Calculated properties

PBEsol gives Cd6SSe4Te (P3m1) a shear modulus (Hill average) of 14.34 GPa, a Young's modulus (Hill average) of 39.30 GPa, an elastic constant C11 of 70.39 GPa, an elastic constant C12 of 43.44 GPa, an elastic constant C13 of 36.73 GPa and an elastic constant C33 of 80.37 GPa. PBEsol predicts that CdMg₂Se₃ (Cc) has a mean electronic relative permittivity of 5.491 and a long-wavelength refractive index (mean over directions) of 2.343.